the aqueous reaction Si(NH2)3(NHSiF3) + H2O → SiF3(NH2) + Si(OH)(NH2)3, undissociated molecules at 1 mol/L in pure water, no explicit solvent
functional: DLPNO-CCSD(T)/CBS//B3LYP-D4 plus ωB97M-V/SMD solvation
remark: checked against only a few measurements
Gibbs energy of reaction at 25 °C: -38.8 kJ/mol

Si(NH2)3(N(CH3)2) + H2O → CH3(NHCH3) + Si(OH)(NH2)3 (in water), un-ionized molecules at 1 M in pure water, without explicit solvation
functional: DLPNO-CCSD(T)/CBS//B3LYP-D4 plus ωB97M-V/SMD solvation
remark: checked against only a few measurements
Gibbs energy of reaction at 25 °C: -67.2 kJ/mol

aqueous conversion of H3PO4 and Ge(OH)(GeH3)3 into H2O and P(O)(OH)2(OGe(GeH3)3), un-ionized molecules at 1 M in pure water, without explicit solvation
functional: r2SCAN-D4/SMD//B3LYP-D4
remark: checked against only a few measurements
Gibbs energy of reaction at 25 °C: -11.1 kJ/mol

aqueous conversion of SiF4 and H3PO4 into HF and SiF3(OP(O)(OH)2), un-ionized molecules at 1 M in pure water, without explicit solvation
functional: DLPNO-CCSD(T)/CBS//B3LYP-D4 plus ωB97M-V/SMD solvation
remark: checked against only a few measurements; the continuum hydrates HF too weakly
Gibbs energy of reaction at 25 °C: 36.9 kJ/mol

H2SO4 + Ti(OH)3(OTi(OH)3) → Ti(OH)3(OS(O)2(OH)) + Ti(OH)4 (aqueous phase), un-ionized molecules at 1 M in pure water, without explicit solvation
functional: PBE0-D3(BJ)/SMD//B3LYP-D4
remark: checked against only a few measurements
Gibbs energy of reaction at 25 °C: -8.4 kJ/mol

reaction Si(OH)2(CH3)(NHSiH3) + HF → SiF(OH)2(CH3) + SiH3(NH2) in aqueous solution, un-ionized molecules at 1 M in pure water, without explicit solvation
functional: PBE0-D3(BJ)/SMD//B3LYP-D4
remark: checked against only a few measurements; the continuum hydrates HF too weakly
Gibbs energy of reaction at 25 °C: -72.8 kJ/mol

the aqueous reaction HF + Si(SiH3)4 → SiF(SiH3)3 + SiH4, undissociated molecules at 1 mol/L in pure water, no explicit solvent
functional: r2SCAN-D4/SMD//B3LYP-D4
remark: checked against only a few measurements; the continuum hydrates HF too weakly
Gibbs energy of reaction at 25 °C: -71.6 kJ/mol

the aqueous reaction SiHF(GeH3)2 + H2O → SiHF(OH)(GeH3) + GeH4, undissociated molecules at 1 mol/L in pure water, no explicit solvent
functional: LC-ωPBE-D3(BJ)/SMD//B3LYP-D4
remark: checked against only a few measurements
Gibbs energy of reaction at 25 °C: -88.2 kJ/mol